When Sn21.5W6.1Ga4.5O67.9 glass is calculated with DFT-r2SCAN (remark: a learned potential made the glass), the ε_s is 14.399.
When germanium-tellurium-selenium glass (36 at.% Ge, 39 at.% Te and 25 at.% Se) is calculated with r²SCAN+rVV10 (remark: a learned potential made the glass), the density ρ is 5.067 g/cc, the elastic modulus is 22.356 GPa, the average number of nearest neighbors per atom is 2.720, the average bond distance is 2.564 angstrom and the formation energy per atom is -0.032 eV per atom.
We ran DFT-r2SCAN on amorphous Si76Mg24 oxide (remark: a learned potential made the glass) and found that its ε_s is 4.914.
We ran r²SCAN+rVV10 on amorphous Ge50Sn15Sb5Te30 (remark: a learned potential made the glass) and found that its density ρ is 5.70 g/cc.
We ran r²SCAN+rVV10 on amorphous Al86La8Y6 oxynitride with 30% N (remark: a learned potential made the glass; this method failed its lab check; its conductivities tend to be low) and found that its AF thermal conductivity at 600 K is 1.40 W/(m K).
We ran r²SCAN+rVV10 on Ga26.4Ge11.3O62.3 glass (remark: a learned potential made the glass; this method failed its lab check; its conductivities tend to be low) and found that its AF thermal conductivity at 100 K is 0.430 W/(m K), its AF thermal conductivity at 150 K is 0.575 W/(m K), its AF thermal conductivity at 200 K is 0.671 W/(m K), its AF thermal conductivity at 250 K is 0.738 W/(m K), its AF thermal conductivity at 400 K is 0.845 W/(m K) and its AF thermal conductivity at 500 K is 0.878 W/(m K).
We ran r²SCAN+rVV10 on Hf18.6Y14.5Si4.1O54.7N8.2 glass (remark: a learned potential made the glass) and found that its average Born dynamical charge of hafnium is 4.71 e, its average Born dynamical charge of nitrogen is -2.90 e, its average Born dynamical charge of oxygen is -2.42 e, its average Born dynamical charge of silicon is 3.34 e and its average Born dynamical charge of yttrium is 3.84 e.
When amorphous Y39Si33Al28 oxide is calculated with r²SCAN+rVV10 (remark: a learned potential made the glass), the harmonic heat capacity at 100 K is 0.217 J/(g K), the harmonic heat capacity at 150 K is 0.340 J/(g K), the harmonic heat capacity at 200 K is 0.439 J/(g K), the harmonic heat capacity at 250 K is 0.517 J/(g K), the harmonic heat capacity at 300 K is 0.578 J/(g K) and the harmonic heat capacity at 400 K is 0.664 J/(g K).
We ran r²SCAN+rVV10 on amorphous Si0.71P0.29Ox (remark: a learned potential made the glass) and found that its harmonic heat capacity at 500 K is 0.963 J/(g K) and its harmonic heat capacity at 600 K is 1.03 J/(g K).
When Al25.3Ta8.7Ti2.2O63.9 glass is calculated with r²SCAN+rVV10 (remark: a learned potential made the glass), the high-frequency dielectric constant is 3.42 and the ε(0) is 13.2.
When Zr24.4Ta7.7O67.9 glass is calculated with DFT-r2SCAN (remark: a learned potential made the glass), the ε_s is 22.784.
We ran r²SCAN+rVV10 on IGO glass (Ga:In = 95:5) (remark: a learned potential made the glass) and found that its average Born dynamical charge of gallium is 2.96 e, its average Born dynamical charge of indium is 3.24 e and its average Born dynamical charge of oxygen is -1.98 e.